DFT results

When a (101)-oriented film of Pt$_4$AgCu$_5$ (thickness ≈ 8 Å, indexed as {501} in the underlying tetragonal cell, Ni substituted for the outermost Cu) is calculated with r²SCAN, the magnetization M is 0.08 μB per atom.
We ran r²SCAN on the (110) RhCo$_4$ surface in #139 (3.6 Å thick) and found that its magnetization M is 1.83 μB per atom.
When the (0001) AmCl$_3$ surface in #176 (8.2 Å thick) is calculated with PBEsol+U, the magnetization M is 1.50 μB per atom.
When ThCr2Si2-type Co2NdP2 is calculated with r2SCAN+SOC, the magnetization M is 0.94 μB per atom.
When the (110) MoCo$_3$Al$_2$ surface in #123 (3.9 Å thick) is calculated with r²SCAN (remark: doubtful), the magnetization M is 0.73 μB per atom.
When the (100) surface of VBiO3 in Pnma (5.6 Å film) is calculated with HSE, the magnetization M is 0.20 μB per atom.
We ran BEEF-vdW on the (100) surface of CoPt3 in I4/mmm (7.6 Å film) and found that its magnetization M is 0.74 μB per atom.
When Eu$_4$Zn$_7$CuGa$_8$ in #121 is calculated with HISS (remark: not the ground state), the magnetization M is 1.41 μB per atom.
When the (111) fcc Co surface (8.0 Å thick) is calculated with DFT-LDA, the magnetization M is 1.63 μB per atom.
When Co$_2$IrCu$_2$Al$_3$ in #25 is calculated with r²SCAN, the magnetization M is 0.22 μB per atom.
We ran GGA-PBEsol on the (001) Mn$_2$Co surface in #141 (15.6 Å thick) (remark: not the ground state; doubtful) and found that its magnetization M is 0.24 μB per atom.
We ran GGA-PBEsol on a (001)-oriented film of Fe$_3$Pt$_2$ (approx. thickness: 9 Å, orientation: {100} (parent cubic basis), substitution: Co for outermost Fe) and found that its magnetization M is 1.52 μB per atom.
When MnAu$_6$Ag$_2$ in #12 is calculated with r²SCAN, the magnetization M is 0.49 μB per atom.
When the (100) surface of Sr2Fe2OSe2F2 in I4/mmm (8.0 Å film) is calculated with HSEsol (remark: doubtful: the run may have ended in a false, metastable or unconverged electronic or spin state), the magnetization M is 0.84 μB per atom.
We ran r²SCAN on the (10-11) V$_3$Mn$_2$Al$_2$ surface in #166 (10.6 Å thick) (remark: doubtful) and found that its magnetization M is 0.51 μB per atom.
When a (001)-oriented film of FeRh$_2$Al$_8$ (approximately 11 Å thick, indexed in the unit cell of the ordered structure) is calculated with SCAN+rVV10 (remark: not the ground state), the magnetization M is 0.09 μB per atom.
We ran r²SCAN on W$_2$MoVO$_8$ in #65 (remark: doubtful) and found that its magnetization M is 0.42 μB per atom.
We ran vdW-DF-C09 on CrMoPt6 in P-6m2 and found that its magnetization M is 0.34 μB per atom.
When CrCo5 in Pm is calculated with GGA-PBEsol (remark: doubtful: it relaxed to a cell whose proportions differ from the given one's by over 8%), the magnetization M is 0.75 μB per atom.
We ran GGA-PBEsol on ZrMnZnCu3 in R3m and found that its magnetization M is 0.56 μB per atom.
When Ir3Fe2Ni2 in Cmcm is calculated with GAM, the magnetization M is 1.10 μB per atom.
When the (010) GdSeO$_3$Cl surface in #62 (10.5 Å thick) is calculated with HSE, the magnetization M is 1.17 μB per atom.
When the (100) MnZn$_2$N$_3$ surface in #36 (14.1 Å thick) is calculated with r²SCAN (remark: not the ground state), the magnetization M is 0.33 μB per atom.
When the (110) surface of MnFe2Ni2 in P4/mmm (3.5 Å film) is calculated with HSE, the magnetization M is 2.51 μB per atom.